With r²SCAN, we obtain for an In atom (bonded to 5 O; to 4 O without the defect; 2.72 Å from the defect) at an O vacancy holding one H (charge -1; as H on metal; the missing O was bonded to 4 In; nearest metals In at 1.9 Å, In at 2.0 Å, In at 2.5 Å, In at 2.7 Å and Ga at 3.6 Å) in low-density amorphous InGaZnO4 (5.53 g/cm³) (remark: such values missed their lab check, which had only other elements; a learned potential made the glass; metals trap two of the electrons, and in HSE06 such forms are almost never as stable as charge +1; includes a lasting rearrangement of the glass; the sign means little, as η is near 1) a quadrupole coupling C_Q of ¹¹⁵In of 171 MHz and a field-gradient asymmetry η of 0.90.
With r²SCAN, we obtain for an In atom (bonded to 6 O; 3.38 Å from the defect) at an O vacancy holding two H (charge +2; as one H on metal and a hydroxyl; the missing O was bonded to 1 In, 1 Ga and 2 Zn; nearest metals Ga at 1.8 Å, Zn at 2.1 Å, In at 2.5 Å, Zn at 2.9 Å and Zn at 3.5 Å) in a-InGaZnO (In:Ga:Zn = 4:2:3) (remark: such values missed their lab check, which had only other elements; a learned potential made the glass) a quadrupole coupling C_Q of ¹¹⁵In of -136 MHz and a field-gradient asymmetry η of 0.21.
With LAK on r2SCAN geometries, we obtain for an In atom (bonded to 6 O; 2.82 Å from the defect) at interstitial H (charge +1; as a hydroxyl; nearest metals Zn at 2.2 Å, In at 2.6 Å, In at 2.7 Å, In at 2.8 Å and In at 2.9 Å) in amorphous In-Ga-Zn oxide (In:Ga:Zn = 10:1:1) (remark: such values missed their lab check, which had only other elements; a learned potential made the glass) a quadrupole coupling C_Q of ¹¹⁵In of -254 MHz.
With HSE06 on r2SCAN geometries, we obtain for an In atom (bonded to 6 O; 3.89 Å from the defect) at interstitial H (charge -1; as H on metal; nearest metals In at 1.8 Å, In at 1.9 Å, Ga at 2.7 Å, Ga at 3.2 Å and In at 3.4 Å) in a-InGaZnO (In:Ga:Zn = 2:2:1) (remark: such values missed their lab check, which had only other elements; a learned potential made the glass; usually not the lowest form at this charge; the sign means little, as η is near 1) a quadrupole coupling C_Q of ¹¹⁵In of 164 MHz.